1. Cd8Te7Se in F-43m: AMSET without the carriers' screening of phonons (r²SCAN's bands fitted to HSE06's, with spin-orbit coupling) mobility of holes at 300 K by AMSET 48 cm²/(V s), peak power factor with holes at 300 K by AMSET 6.5 μW/(cm K²), Seebeck coefficient with 10¹⁹ holes per cm³ at 300 K by AMSET 277 μV/K, peak figure of merit with holes at 300 K for an assumed lattice 0.17, mobility of holes at 300 K by AMSET along the second-best axis 48 cm²/(V s), rate at which polar phonons scatter holes in the pure crystal at 300 K 63.2 per ps
2. PdO2 in P-3m1, temperature: 300, bands: hse06, carriers: holes, doping: 20: AMSET (r²SCAN's bands fitted to HSE06's, without spin-orbit coupling) mobility of holes at 300 K by AMSET 50 cm²/(V s), mobility of holes at 300 K by AMSET along the second-best axis 64 cm²/(V s), share of polar phonons in the pure crystal's scattering of holes at 300 K 48 %, rate at which polar phonons scatter holes in the pure crystal at 300 K 7.2 per ps, mobility with 10²⁰ holes per cm³ at 300 K by AMSET 10 cm²/(V s), conductivity with 10²⁰ holes per cm³ at 300 K by AMSET 161 S/cm
3. MgHgSi2As4 in I-4: AMSET without the carriers' screening of phonons (r²SCAN's bands fitted to HSE06's, with spin-orbit coupling) mobility of holes at 300 K by AMSET 118 cm²/(V s), peak power factor with holes at 300 K by AMSET 15.4 μW/(cm K²), Seebeck coefficient with 10¹⁹ holes per cm³ at 300 K by AMSET 242 μV/K, peak figure of merit with holes at 300 K for an assumed lattice 0.24, mobility of holes at 300 K by AMSET along the second-best axis 95 cm²/(V s), rate at which polar phonons scatter holes in the pure crystal at 300 K 31.5 per ps
4. Ag2ScInTe4 in I-42m, temperature: 300, bands: hse06, carriers: holes, doping: 19: AMSET without the carriers' screening of phonons (r²SCAN's bands fitted to HSE06's, with spin-orbit coupling) mobility of holes at 300 K by AMSET 23 cm²/(V s), mobility of holes at 300 K by AMSET along the second-best axis 31 cm²/(V s), share of polar phonons in the pure crystal's scattering of holes at 300 K 90 %, rate at which polar phonons scatter holes in the pure crystal at 300 K 71.8 per ps, mobility with 10¹⁹ holes per cm³ at 300 K by AMSET 16 cm²/(V s), conductivity with 10¹⁹ holes per cm³ at 300 K by AMSET 25 S/cm
5. La3Cu3Bi2Sb2 in I2_13, temperature: 300, bands: hse06, carriers: holes, doping: 19: AMSET without the carriers' screening of phonons (r²SCAN's bands fitted to HSE06's, with spin-orbit coupling) mobility of holes at 300 K by AMSET 401 cm²/(V s), mobility of holes at 300 K by AMSET along the second-best axis 401 cm²/(V s), share of polar phonons in the pure crystal's scattering of holes at 300 K 97 %, rate at which polar phonons scatter holes in the pure crystal at 300 K 10.3 per ps, mobility with 10¹⁹ holes per cm³ at 300 K by AMSET 269 cm²/(V s), conductivity with 10¹⁹ holes per cm³ at 300 K by AMSET 431 S/cm
6. Ba3Th3Au6Sb8 in R3, temperature: 300, bands: hse06, carriers: holes, doping: 19: AMSET without the carriers' screening of phonons (r²SCAN's bands fitted to HSE06's, with spin-orbit coupling) mobility of holes at 300 K by AMSET 61 cm²/(V s), mobility of holes at 300 K by AMSET along the second-best axis 61 cm²/(V s), share of polar phonons in the pure crystal's scattering of holes at 300 K 97 %, rate at which polar phonons scatter holes in the pure crystal at 300 K 30.1 per ps, mobility with 10¹⁹ holes per cm³ at 300 K by AMSET 48 cm²/(V s), conductivity with 10¹⁹ holes per cm³ at 300 K by AMSET 77 S/cm
7. 2H-LiTaSe2, temperature: 300, bands: hse06, carriers: holes, doping: 19: AMSET without the carriers' screening of phonons (r²SCAN's bands fitted to HSE06's, with spin-orbit coupling) mobility of holes at 300 K by AMSET 233 cm²/(V s), mobility of holes at 300 K by AMSET along the second-best axis 232 cm²/(V s), share of polar phonons in the pure crystal's scattering of holes at 300 K 94 %, rate at which polar phonons scatter holes in the pure crystal at 300 K 12.3 per ps, mobility with 10¹⁹ holes per cm³ at 300 K by AMSET 97 cm²/(V s), conductivity with 10¹⁹ holes per cm³ at 300 K by AMSET 155 S/cm
8. BeGeN2 in P4_12_12: AMSET (r²SCAN's bands fitted to HSE06's, with spin-orbit coupling) mobility of holes at 300 K by AMSET 213 cm²/(V s), peak power factor with holes at 300 K by AMSET 28.9 μW/(cm K²), Seebeck coefficient with 10¹⁹ holes per cm³ at 300 K by AMSET 381 μV/K, peak figure of merit with holes at 300 K for an assumed lattice 0.60, mobility of holes at 300 K by AMSET along the second-best axis 278 cm²/(V s), rate at which polar phonons scatter holes in the pure crystal at 300 K 7.4 per ps
9. Mg3HgAs16 in C2, temperature: 300, bands: hse06, carriers: holes, doping: 19: AMSET without the carriers' screening of phonons (r²SCAN's bands fitted to HSE06's, with spin-orbit coupling) mobility of holes at 300 K by AMSET 42 cm²/(V s), mobility of holes at 300 K by AMSET along the second-best axis 6 cm²/(V s), share of polar phonons in the pure crystal's scattering of holes at 300 K 85 %, rate at which polar phonons scatter holes in the pure crystal at 300 K 66.9 per ps, mobility with 10¹⁹ holes per cm³ at 300 K by AMSET 35 cm²/(V s), conductivity with 10¹⁹ holes per cm³ at 300 K by AMSET 57 S/cm